At the DFT-PBEsol level, La2Ni3Ge (space group P-6m2) (+0.5% biaxial strain in the (0001) plane) shows a min. optical phonon freq. at Γ (imag. as negative) of 76.70 cm-1.
At the DFT-r2SCAN level, alpha-B (space group R-3m) (-1.5% uniaxial deformation along [11-20]) shows a min. optical phonon freq. at Γ (imag. as negative) of 488.8 cm-1, a mean phonon thermal conductivity κph at a temperature of 300 K of 122.6 W m-1 K-1, a lattice thermal conductivity perpendicular to the c axis at 300 K of 95.25 W m-1 K-1, a lattice thermal conductivity parallel to c (300 K) of 177.3 W m-1 K-1 and a κl,avg (300 K, no isotope scattering) of 142.8 W m-1 K-1. In the lab, unstrained B (phase not stated) shows a thermal conductivity of 27 W/(m K) (300 K), a thermal conductivity of 27 W/(m K) (crystalline) and a thermal conductivity of 28.6 W/(m K) (polycrystal, 293 K).